DFT results

According to r2SCAN meta-GGA, Ba<sub>2</sub>CaRhO<sub>6</sub> (Fm-3m, #225) has an energy above the convex hull of 0.0 meV/atom, an energy of cohesion of 5.13 eV per atom and a ρ of 5.87 g/cm^3.
According to r2SCAN meta-GGA, Y<sub>3</sub>MgCu<sub>4</sub> (R-3m, #166) has a 4d orbital population per Y atom (occupied states) of 2.4, an occupied Y 4d band center relative to the Fermi level of -2.01 eV, a 3d orbital population per Cu atom (occupied states) of 9.7 and an occupied Cu 3d band center relative to the Fermi level of -3.13 eV.
According to HSE06 hybrid DFT, Li<sub>8</sub>OBr<sub>3</sub>Cl<sub>3</sub> (R-3m, #166) has a calculated bandgap of 5.55 eV.
According to r2SCAN meta-GGA, Sr<sub>2</sub>Au<sub>2</sub>Sn (C2/c, #15) has a width of the hyperbolic frequency range of 0.00 eV and an average interband ε₂ between 800 and 2500 nm of 43.
At the r2SCAN meta-GGA level, RhSnSbO<sub>6</sub> (P4<sub>2</sub>nm, #102) shows a band gap E<sub>g</sub> neglecting spin-orbit coupling (r2SCAN) of 1.30 eV.
At the r²SCAN shifted to the HSE06 gap with spin–orbit coupling level, Cs<sub>3</sub>Bi<sub>2</sub>Br<sub>9</sub> perovskite shows a refractive index in the long-wavelength limit of 2.13, an ε<sub>inf</sub> of 4.52, a n(589 nm) of 2.37, a long-wavelength Δn of 0.002, a birefringence at a wavelength of 589 nm of 0.016 and a photon energy hν at the 1 per micron onset of direct absorption of 2.42 eV.
According to r²SCAN+rVV10, Pb<sub>4</sub>O<sub>2</sub>SBr<sub>2</sub> (C2/m, #12) has an average atomic basin volume of lead from Bader analysis of 25.0 Å^3, an average atomic basin volume of oxygen from Bader analysis of 14.2 Å^3, an average atomic basin volume of sulfur from Bader analysis of 27.5 Å^3 and an average atomic basin volume of bromine from Bader analysis of 35.5 Å^3.
At the r2SCAN meta-GGA level, ScCoZn<sub>2</sub> (Cmcm, #63) shows an elastic constant C<sub>11</sub> of 112 GPa, an elastic constant C<sub>12</sub> of 65.0 GPa, an elastic constant C<sub>13</sub> of 113 GPa, an elastic constant C<sub>22</sub> of 131 GPa, an elastic constant C<sub>23</sub> of 74.9 GPa and an elastic constant C<sub>33</sub> of 130 GPa.
At the HSE06 hybrid DFT level, Ba<sub>2</sub>FeWO<sub>6</sub> (Immm, #71) shows a calculated lowest direct bandgap of 1.94 eV and a calculated band gap with SOC of 1.92 eV.
At the r2SCAN meta-GGA level, CsHg(SO<sub>4</sub>)<sub>2</sub> (P-3, #147) shows a formation energy per atom of -1.32 eV per atom.
At the r2SCAN meta-GGA level, SrLa<sub>2</sub>Pt (R-3m, #166) shows a width of the hyperbolic frequency range of 0.00 eV and an average interband ε₂ between 800 and 2500 nm of 36.
According to r2SCAN meta-GGA, Y<sub>4</sub>PtBi (P2<sub>1</sub>/m, #11) has an average atomic basin volume of yttrium from Bader analysis of 21.2 Å^3, an average atomic basin volume of platinum from Bader analysis of 40.4 Å^3 and an average atomic basin volume of bismuth from Bader analysis of 45.5 Å^3.
At the r²SCAN+rVV10 level, C<sub>8</sub>H<sub>8</sub>INO (P2<sub>1</sub>/c, #14) shows a main component V<sub>zz</sub> of the EFG tensor at O of -15.3 ×10²¹ V/m², an asymmetry parameter of the electric field gradient at O of 0.30, an O NQCC (absolute value) of 9.45 MHz, a max. NQR freq. (O) of 2.79 MHz, a main component V<sub>zz</sub> of the EFG tensor at N of -6.32 ×10²¹ V/m² and an asymmetry parameter of the electric field gradient at N of 0.47.
According to r²SCAN+rVV10, La2ThSe5 (Pnma) has an energy spacing of the two uppermost valence bands of 0.04 eV.
According to r²SCAN+rVV10, Sb2Te5 (C2/m) has a conduction-band effective mass of 0.18 mₑ.
At the r²SCAN+rVV10 level, Cs<sub>2</sub>NbI<sub>2</sub>Br<sub>4</sub> (I4/mmm, #139) shows a cell volume per atom of 37.0 Å^3/atom.
At the r²SCAN+rVV10 level, EuYb<sub>2</sub>SbBr<sub>3</sub> (P4/mmm, #123) shows a magnetization of 0.36 T and a spin polarization at the Fermi level of 65 %.
At the r²SCAN+rVV10 level, C<sub>16</sub>H<sub>11</sub>NO<sub>3</sub> (P-1, #2) shows a shortest H–O distance of 1.00 Å, a shortest H–N distance of 1.02 Å, a shortest C–H distance of 1.08 Å, a shortest C–O distance of 1.23 Å, a shortest C–N distance of 1.34 Å and a first-neighbor distance r(C–C) of 1.38 Å.
According to r2SCAN meta-GGA, Mg<sub>6</sub>CrS<sub>8</sub> (Fm-3m, #225) has an imaginary dielectric function ε<sub>2</sub> (interband only) at 0.5 eV of 13, an imaginary dielectric function ε<sub>2</sub> (interband only) at 0.75 eV of 5.9, an imaginary dielectric function ε<sub>2</sub> (interband only) at 1 eV of 4.9, an imaginary dielectric function ε<sub>2</sub> (interband only) at 1.25 eV of 1.3, an imaginary dielectric function ε<sub>2</sub> (interband only) at 1.5 eV of 0.95 and an imaginary dielectric function ε<sub>2</sub> (interband only) at 2 eV of 0.78.
According to r2SCAN meta-GGA, Ni12GaAs3 (P4/mmm) has a plasma frequency of 2.68 eV, a Fermi velocity v<sub>F</sub> (rms) of 2.29 ×10⁵ m/s, a bulk resistivity × electron mean free path of 17.0 ×10⁻¹⁶ Ω m², a lowest plasma frequency ω<sub>p</sub> of 2.06 eV, a highest plasma frequency ω<sub>p</sub> in any direction of 2.95 eV and a product of bulk resistivity and mean free path (ρ<sub>0λ</sub>) along the optimal axis of 14.1 ×10⁻¹⁶ Ω m².
According to r²SCAN shifted to the HSE06 gap, Na<sub>2</sub>Ti<sub>3</sub>O<sub>7</sub> (P2<sub>1</sub>/m, #11) has a photon energy hν at the 1 per micron onset of direct absorption of 4.85 eV, a calculated absorption onset relative to the band gap of 0.03 eV, a photon energy hν at the 10 per micron onset of direct absorption of 5.14 eV, a direct absorption coefficient at 589 nm of 0.00 per μm and a η<sub>max</sub> of an ideal 0.5 μm thick solar cell (direct transitions only) of 0.0 %.
At the r2SCAN meta-GGA level, Sr<sub>2</sub>Pd<sub>3</sub>AuAs<sub>4</sub> (P-4m2, #115) (remark: metallic, and in good metals electrons carry most of the heat) shows a K/μ of 3.05, a longitudinal wave speed c<sub>L</sub> of 4.06 km/s, a transverse sound velocity of 1.94 km/s, a Debye velocity of 2.18 km/s, a Θ<sub>D</sub> of 238 K and a glass limit of κ<sub>lat</sub> of 0.59 W/m·K.
At the r2SCAN meta-GGA level, CuSnTeO<sub>6</sub> (C2/c, #15) shows an effective mass of electrons at an angle of 28° to [10−1] of 15 mₑ, an effective mass of electrons at an angle of 3° to [101] of 30 mₑ and an electron effective mass along [010] of 39 mₑ.
According to r2SCAN meta-GGA, AgTi<sub>3</sub>S<sub>6</sub> (P-31c, #163) has an elastic constant C<sub>11</sub> of 145 GPa, an elastic constant C<sub>12</sub> of 37.0 GPa, an elastic constant C<sub>13</sub> of 23.4 GPa, an elastic constant C<sub>33</sub> of 61.0 GPa, an elastic constant C<sub>44</sub> of 11.6 GPa and an elastic constant C<sub>15</sub> of 1.0 GPa.